When S substituting for Cl in CsICl6 [R-3m] (1 in 24) is calculated with r²SCAN (remark: doubtful), the theoretical energy separation between the highest filled and lowest empty states is 0.976 eV.

When tetragonal Y2MnAsO8 [I-4m2, #119] is calculated with GGA-PBEsol, the theoretical energy separation between the highest filled and lowest empty states is 0.843 eV.

We ran optB86b-vdW on triclinic Mg6Ti11BiO30 [P1, #1] and found that its theoretical energy separation between the highest filled and lowest empty states is 0.162 eV.

We ran optB88-vdW on a neutral Sc vacancy (11-fold site) in Sc6WSb2 [P31m] (27-atom cell) and found that its theoretical energy separation between the highest filled and lowest empty states is 0.000 eV.

We ran HSE on a neutral Ga-on-As antisite (site 4 of 4) in Ga7P2As4Sb [Cm] (42-atom cell) (remark: doubtful: the run may have ended in a false, metastable or unconverged electronic or spin state) and found that its theoretical energy separation between the highest filled and lowest empty states is 0.000 eV.

When a substitutional aluminum impurity at the tin site (next to 3 S and 3 Se) in triclinic Pb3Sn3S4Se2 [P-1, #2] (substituted fraction x = 1/9) is calculated with HSE, the theoretical energy separation between the highest filled and lowest empty states is 0.000 eV.

We ran GGA-PBEsol on monoclinic Pb5Sn2Se7 [C2/m, #12] and found that its theoretical energy separation between the highest filled and lowest empty states is 0.000 eV.

When triclinic Cd6Hg12Zn3Te19I2 [P1, #1] (pair in the far arrangement) is calculated with GGA-PBEsol, the theoretical energy separation between the highest filled and lowest empty states is 0.000 eV.

When a neutral rhodium vacancy defect in trigonal Ba3Rh2BiO9 [P-3m1, #164] (30 atoms per supercell) is calculated with GGA-PBEsol (remark: doubtful: the moment doesn't fit the electron count, so bands are partly filled on this k-mesh), the theoretical energy separation between the highest filled and lowest empty states is 0.000 eV.

We ran HSE on a substitutional bismuth impurity at the platinum site in 1T-PtS2 [P-3m1, #164] (substituted fraction x = 1/9) and found that its theoretical energy separation between the highest filled and lowest empty states is 0.590 eV, its net magnetic moment of the simulation cell (spin only) is 1 μ_B and its largest on-site spin moment is 0.109 μ_B.

We ran r²SCAN on a substitutional platinum impurity at the silicon site in stannite Cu2HgSiTe4 [I-42m, #121] (substituted fraction x = 1/5) and found that its theoretical energy separation between the highest filled and lowest empty states is 0.000 eV.

We ran HSE on Pb substituting for Ag (5-fold site) in Ag2Cr2O7 [P-1] (1 in 8) and found that its theoretical energy separation between the highest filled and lowest empty states is 1.740 eV, its net magnetic moment of the simulation cell (spin only) is 1 μ_B and its largest on-site spin moment is 0.976 μ_B.

When the neutral nitrogen self-interstitial in cubic NaBa4B3N6 [Im-3m, #229] (28 atoms per supercell) is calculated with HSE, the theoretical energy separation between the highest filled and lowest empty states is 2.038 eV, the net magnetic moment of the simulation cell (spin only) is 1 μ_B and the largest on-site spin moment is 0.290 μ_B.

We ran DSH on a neutral Mg interstitial in MgZn2S3 [P63mc] (36-atom cell) and found that its theoretical energy separation between the highest filled and lowest empty states is 2.005 eV.

We ran HSE12 on tetragonal La2BiSbTe2 [P-4m2, #115] and found that its theoretical energy separation between the highest filled and lowest empty states is 0.113 eV.

We ran HSE on orthorhombic ordered Hg0.25Zn0.75O [Pmn21, #31] and found that its theoretical energy separation between the highest filled and lowest empty states is 1.230 eV.

When trigonal K3YbV2O8 [P-3m1, #164] is calculated with optB86b-vdW+U+SOC (remark: 4f levels left out), the theoretical energy separation between the highest filled and lowest empty states is 3.559 eV.

When a substitutional phosphorus impurity at the arsenic site (next to 1 Ga and 3 In) in triclinic In6GaAs3Sb4 [P1, #1] (substituted fraction x = 1/6) is calculated with HSE, the theoretical energy separation between the highest filled and lowest empty states is 0.084 eV.

When the neutral barium self-interstitial in trigonal BaCaAu2As2 [P-3m1, #164] (24 atoms per supercell) is calculated with GGA-PBEsol (remark: doubtful: a label or description may not fit the structure that was computed), the theoretical energy separation between the highest filled and lowest empty states is 0.000 eV.

When a substitutional iron impurity at the cobalt site (site 1 of 2) in tavorite-type LiCoSO4F (substituted fraction x = 1/4) is calculated with GGA-PBEsol, the theoretical energy separation between the highest filled and lowest empty states is 0.018 eV.

When chalcopyrite CdSnAs2 [I-42d, #122] is calculated with r²SCAN, the theoretical energy separation between the highest filled and lowest empty states is 0.015 eV.

When trigonal Bi5SbS4Te5 [P3m1, #156] is calculated with DFT-LDA, the theoretical energy separation between the highest filled and lowest empty states is 0.121 eV.

When a neutral Se vacancy (site 5 of 5) in a sheet of TiSn4Se10 (30-atom cell) is calculated with r2SCAN+rVV10, the theoretical energy separation between the highest filled and lowest empty states is 0.000 eV.

When Sn3Sb4 [P-43m] is calculated with vdW-DF3-opt1, the theoretical energy separation between the highest filled and lowest empty states is 0.067 eV.

When trigonal Hg3Zn5S3Se5 [P3m1, #156] is calculated with PBEsol+D3(BJ), the theoretical energy separation between the highest filled and lowest empty states is 0.000 eV.

When Sb substituting for Si in HfPtSi [Pnma] (1 in 8) is calculated with HSE, the theoretical energy separation between the highest filled and lowest empty states is 0.000 eV.

We ran HSE on a substitutional germanium impurity at the gallium site (site 2 of 2) in orthorhombic InGa4As2Sb3 [F222, #22] (substituted fraction x = 1/12) and found that its theoretical energy separation between the highest filled and lowest empty states is 0.000 eV.

We ran HSE on a neutral germanium vacancy defect in cubic HfFe2Ge [Fm-3m, #225] (32 atoms per supercell) (remark: doubtful: the moment doesn't fit the electron count, so bands are partly filled on this k-mesh) and found that its theoretical energy separation between the highest filled and lowest empty states is 0.000 eV, its net magnetic moment of the simulation cell (spin only) is 29.25 μ_B and its largest on-site spin moment is 2.807 μ_B.

We ran rev-vdW-DF2 on a substitutional lutetium impurity at the ruthenium site in B20 RuSi (substituted fraction x = 1/16) and found that its theoretical energy separation between the highest filled and lowest empty states is 0.000 eV.

When tetragonal AgIn3As2Se2 [P-4m2, #115] is calculated with r²SCAN, the theoretical energy separation between the highest filled and lowest empty states is 0.029 eV.

When Ni substituting for Al in RuAl2 [I4/mmm] (1 in 18) is calculated with GGA-PBEsol, the theoretical energy separation between the highest filled and lowest empty states is 0.000 eV.

We ran GGA-PBEsol on a substitutional germanium impurity at the zinc site in stannite Cu2ZnSiTe4 (substituted fraction x = 1/4) and found that its theoretical energy separation between the highest filled and lowest empty states is 0.000 eV.